PBE0-D3(BJ)/SMD//B3LYP-D4 predicts that the aqueous cleavage of the Si-N bond of Si(OH)3-NH2 (a cluster model of silicon nitride) by HF with H3PO4 (3 further explicit waters, etchant at 1 mol/L, its parts already together, associative path) (remark: this method missed its lab check; the change with temperature is unreliable; ωB97M-V's Si-N barriers are far below those from measured etch rates) has a base-10 logarithm of the per-bond Eyring rate in s⁻¹ at 80 °C and a pre-associated etchant concentration of 1 mol L⁻¹ of 9.0 and a base-10 logarithm of the per-bond Eyring rate in s⁻¹ at 160 °C and a pre-associated etchant concentration of 1 mol L⁻¹ of 9.4.
LC-ωPBE-D3(BJ)/SMD//B3LYP-D4 predicts that the aqueous cleavage of the Si-O bond of Si(CH3)2(OH)-OSiH3 (a cluster model of a low-k organosilicate) by OH⁻ (3 further explicit waters, etchant at 1 mol/L, associative path) (remark: this method missed its lab check; the change with temperature is unreliable) has a log10 of the reaction rate per bond in 1/s from the Eyring equation at 80 °C with 1 M etchant of 1.3.
ωB97M-V/C-PCM//B3LYP-D4 predicts that the aqueous cleavage of the Si-N bond of Si(OH)3-NH2 (a cluster model of silicon nitride) by two HF (3 further explicit waters, etchant at 1 mol/L, its parts already together, associative path) (remark: this method missed its lab check; the change with temperature is unreliable; ωB97M-V's Si-N barriers are far below those from measured etch rates) has a base-10 logarithm of the per-bond Eyring rate in s⁻¹ at 80 °C and a pre-associated etchant concentration of 1 mol L⁻¹ of 11.0.
LC-ωPBE-D3(BJ)/SMD//B3LYP-D4 predicts that the aqueous cleavage of the Ge-O bond of Ge(GeH3)3-OH (a cluster model of germanium) by HF2⁻ (3 further explicit waters, etchant at 1 mol/L, associative path) (remark: this method missed its lab check; the change with temperature is unreliable) has a log10 of the reaction rate per bond in 1/s from the Eyring equation at 80 °C with 1 M etchant of 2.9.
r²SCAN-D4/SMD//B3LYP-D4 predicts that Ge-Si bond breaking by HF(aq) plus H3O⁺(aq) in SiGe modeled as a GeH2(SiH3)-SiH3 cluster (direct reaction with 1 M pre-associated etchant without forming an adduct, 3 extra explicit solvent waters) (remark: this method missed its lab check; the change with temperature is unreliable; ωB97M-V's barriers for Ge and SiGe are far above those from measured etch rates) has a base-10 logarithm of the per-bond Eyring rate in s⁻¹ at 80 °C and a pre-associated etchant concentration of 1 mol L⁻¹ of -24.7.
PBE0-D3(BJ)/SMD//B3LYP-D4 predicts that the Si–N scission of a water-solvated silicon nitride cluster (Si(NH2)F2-N(SiH3)2) by HF in combination with the H3O⁺ cation (microsolvated by 3 additional H2O, c(preassociated etchant) = 1 mol/L, associative path) (remark: this method missed its lab check; the change with temperature is unreliable; probably overstates the barrier, as another protonated group would leave first; ωB97M-V's Si-N barriers are far below those from measured etch rates) has a base-10 logarithm of the per-bond Eyring rate in s⁻¹ at 80 °C and a pre-associated etchant concentration of 1 mol L⁻¹ of 8.2.
PBE0-D3(BJ)/SMD//B3LYP-D4 gives the aqueous cleavage of the Ga-As bond of Ga(OH)2(H2O)-AsH2 (a cluster model of GaAs) by H3PO4 (3 further explicit waters, etchant at 1 mol/L, a path on which the metal first binds the new group) (remark: this method missed its lab check; the change with temperature is unreliable; the metal has fewer neighbors than in many solids, so may react far more easily than its film; the metal may hold too few waters; ωB97M-V's barriers on metals are below measured ones) a log10 of the reaction rate per bond in 1/s from the Eyring equation at 80 °C with 1 M etchant of 3.7 and a log10 of the reaction rate per bond in 1/s from the Eyring equation at 160 °C with 1 M etchant of 5.4.
PBE0-D3(BJ)/SMD//B3LYP-D4 predicts that the oxidative reaction of CH3C(O)OOH with the Si–Si linkage of the silicon model cluster Si(SiH3)(OH)F–SiH3 in aqueous medium (3 additional explicit water molecules, 1 M etchant, stepwise oxidation) (remark: this method missed its lab check; the change with temperature is unreliable) has a log10 of the reaction rate per bond in 1/s from the Eyring equation at 80 °C with 1 M etchant of 3.7.
PBE0-D3(BJ)/SMD//B3LYP-D4 predicts that Si–Cl bond cleavage by F⁻ in Si(SiH3)3–Cl (a cluster model of halogen-etched silicon) in aqueous solution (microsolvated by 4 extra waters, 1 mol/L etchant, associative route) (remark: this method missed its lab check; the change with temperature is unreliable; rough, as its top isn't a saddle) has a log10 of the reaction rate per bond in 1/s from the Eyring equation at 80 °C with 1 M etchant of 6.6.
LC-ωPBE-D3(BJ)/SMD//B3LYP-D4 predicts that the reaction of H3O⁺(aq) with the InN model cluster In(OH)F(H2O)-NHIn(OH)2(H2O) that hydrolyzes the In–N bond (with 3 extra water molecules treated explicitly, 1 mol L⁻¹ etchant, via hydrolysis) (remark: this method missed its lab check; the change with temperature is unreliable; the metal has fewer neighbors than in many solids, so may react far more easily than its film; the metal may hold too few waters; ωB97M-V's barriers on metals are below measured ones; forms with a further bridge, which can be much lower, were left out) has a log10 of the reaction rate per bond in 1/s from the Eyring equation at 80 °C with 1 M etchant of 1.6 and a log10 of the reaction rate per bond in 1/s from the Eyring equation at 160 °C with 1 M etchant of 3.6.
PBE0-D3(BJ)/SMD//B3LYP-D4 gives Si-Br bond scission by NH3 in the halogen-etched Si model cluster Si(SiH3)3-Br in water (microsolvated by 3 extra waters, 1 mol/L etchant, associative route) (remark: this method missed its lab check; the change with temperature is unreliable) a log10 of the reaction rate per bond in 1/s from the Eyring equation at 80 °C with 1 M etchant of 4.4.
ωB97M-V/C-PCM//B3LYP-D4 gives aqueous Ge-H scission on germanium (GeH(GeH3)2-H cluster) with F⁻ as the etching species (no further explicit waters, etchant at 1 mol/L, direct path with no adduct) (remark: this method missed its lab check; the change with temperature is unreliable; rough, as its top isn't a saddle; with so few waters the separated reactants lie too high, so the etchant seems too reactive; ωB97M-V's barriers for Ge and SiGe are far above those from measured etch rates) a log10 of the reaction rate per bond in 1/s from the Eyring equation at 80 °C with 1 M etchant of -4.6.
LC-ωPBE-D3(BJ)/SMD//B3LYP-D4 predicts that the aqueous cleavage of the Si-B bond of SiH2(OH)-BH3⁻ (a cluster model of boron-doped silicon) by HF2⁻ (1 M etchant, +3 explicit H2O, direct reaction, no adduct formed) (remark: this method missed its lab check; the change with temperature is unreliable; continuum solvation is poor at so high a charge) has a log10 of the reaction rate per bond in 1/s from the Eyring equation at 80 °C with 1 M etchant of -5.4.
PBE0-D3(BJ)/SMD//B3LYP-D4 predicts that HO2⁻-mediated Ge–H bond oxidation of the SiGe model cluster Ge(SiH3)3–H in aqueous solution (extra explicit H2O: 3, etchant: 1 mol/L, mechanism: one-step oxidation) (remark: this method missed its lab check; the change with temperature is unreliable; ωB97M-V's barriers for Ge and SiGe are far above those from measured etch rates) has a log10 of the reaction rate per bond in 1/s from the Eyring equation at 80 °C with 1 M etchant of -3.4.
PBE0-D3(BJ)/SMD//B3LYP-D4 gives the aqueous cleavage of the Zn-O bond of Zn(OH)(H2O)2-OIn(OH)2(H2O) (a cluster model of an oxide of In, Ga, Zn or Sn, such as IGZO or ITO) by water (3 further explicit waters, in pure water, hydrolysis) (remark: this method missed its lab check; the change with temperature is unreliable; the metal has fewer neighbors than in many solids, so may react far more easily than its film; the metal may hold too few waters; ωB97M-V's barriers on metals are below measured ones; forms with a further bridge, which can be much lower, were left out) a log10 k (Eyring, per bond, k in s⁻¹, 80 °C, pure water) of 6.7 and a log10 k (Eyring, per bond, k in s⁻¹, 160 °C, pure water) of 6.5.
PBE0-D3(BJ)/SMD//B3LYP-D4 gives Zr–O bond cleavage in Zr(OH)3-OZr(OH)3 (ZrO2 cluster model) by HO2⁻ in aqueous solution with the anion's O–O bond left intact (pathway with the entering group first bound to the metal, at 1 M etchant with 3 more explicit waters) (remark: this method missed its lab check; the change with temperature is unreliable; the metal has fewer neighbors than in many solids, so may react far more easily than its film; the metal may hold too few waters; ωB97M-V's barriers on metals are below measured ones; forms with a further bridge, which can be much lower, were left out) a log10 of the reaction rate per bond in 1/s from the Eyring equation at 80 °C with 1 M etchant of 6.3.
DLPNO-CCSD(T)/CBS//B3LYP-D4 plus ωB97M-V/SMD solvation gives the aqueous cleavage of the B-O bond of [B(OH)F2-OSiH3]⁻ (a cluster model of borosilicate glass) by F⁻ (dissociative reaction path, 1 M etchant, 3 added explicit waters) (remark: this method missed its lab check; the change with temperature is unreliable; continuum solvation is poor at so high a charge) a log10 of the reaction rate per bond in 1/s from the Eyring equation at 80 °C with 1 M etchant of -8.5.
ωB97M-V/C-PCM//B3LYP-D4 gives the oxidation of the Ge–Si bond in the SiGe cluster model Ge(SiH3)F2-SiH3 by HO2⁻ in water (3 additional explicit water molecules, 1 M etchant, stepwise oxidation) (remark: this method missed its lab check; the change with temperature is unreliable; ωB97M-V's barriers for Ge and SiGe are far above those from measured etch rates) a log10 of the reaction rate per bond in 1/s from the Eyring equation at 80 °C with 1 M etchant of 4.0.
LC-ωPBE-D3(BJ)/SMD//B3LYP-D4 predicts that aqueous-phase oxidation of the germanium–hydrogen bond in Ge(OH)3-H by peroxyacetic acid (3 additional explicit water molecules, 1 M etchant, stepwise oxidation) (remark: this method missed its lab check; the change with temperature is unreliable; B3LYP-D4 and ωB97M-V disagree, so the saddle may be misplaced; ωB97M-V's barriers for Ge and SiGe are far above those from measured etch rates) has a log10 of the reaction rate per bond in 1/s from the Eyring equation at 80 °C with 1 M etchant of -11.8.
DLPNO-CCSD(T)/CBS//B3LYP-D4 plus ωB97M-V/SMD solvation gives cleavage of the Si–C bond in SiF3-CH3, a molecular model of low-k organosilicate glass, by the HF2⁻ ion in water (no further explicit waters, etchant at 1 mol/L, associative path) (remark: this method missed its lab check; the change with temperature is unreliable; with so few waters the separated reactants lie too high, so the etchant seems too reactive) a log10 of the reaction rate per bond in 1/s from the Eyring equation at 80 °C with 1 M etchant of -5.7.
LC-ωPBE-D3(BJ)/SMD//B3LYP-D4 predicts that Ti–N bond cleavage in Ti(OH)3-NHTi(OH)3 (a cluster model of the oxidized titanium nitride surface) by F⁻ in aqueous solution (pathway with the entering group first bound to the metal, at 1 M etchant with 3 more explicit waters) (remark: this method missed its lab check; the change with temperature is unreliable; the metal has fewer neighbors than in many solids, so may react far more easily than its film; the metal may hold too few waters; ωB97M-V's barriers on metals are below measured ones; forms with a further bridge, which can be much lower, were left out) has a log10 of the reaction rate per bond in 1/s from the Eyring equation at 80 °C with 1 M etchant of 9.1.
ωB97M-V/C-PCM//B3LYP-D4 gives Zr–N bond scission in ZrF3-NHZr(OH)3 (oxidized Zr nitride surface cluster) by aqueous HF in the presence of H3O⁺ (pathway with the new ligand coordinating to the metal first, 3 additional explicit waters, preformed etchant complex at 1 mol/L) (remark: this method missed its lab check; the change with temperature is unreliable; the metal has fewer neighbors than in many solids, so may react far more easily than its film; the metal may hold too few waters; ωB97M-V's barriers on metals are below measured ones; forms with a further bridge, which can be much lower, were left out) a base-10 logarithm of the per-bond Eyring rate in s⁻¹ at 80 °C and a pre-associated etchant concentration of 1 mol L⁻¹ of 3.1.
LC-ωPBE-D3(BJ)/SMD//B3LYP-D4 predicts that the aqueous oxidation of the Si-Si bond of Si(SiH3)(NH2)(OH)-SiH3 (a cluster model of silicon with nitrogen) by peracetic acid (3 additional explicit water molecules, 1 M etchant, stepwise oxidation) (remark: this method missed its lab check; the change with temperature is unreliable) has a log10 of the reaction rate per bond in 1/s from the Eyring equation at 80 °C with 1 M etchant of 4.4.
ωB97M-V/C-PCM//B3LYP-D4 predicts that aqueous Ge-Si scission with F⁻ as the etching species (Ge(OH)3-SiH3 cluster for SiGe) (microsolvated by 3 extra waters, 1 mol/L etchant, associative route) (remark: this method missed its lab check; the change with temperature is unreliable; ωB97M-V's barriers for Ge and SiGe are far above those from measured etch rates) has a log10 of the reaction rate per bond in 1/s from the Eyring equation at 80 °C with 1 M etchant of -7.4.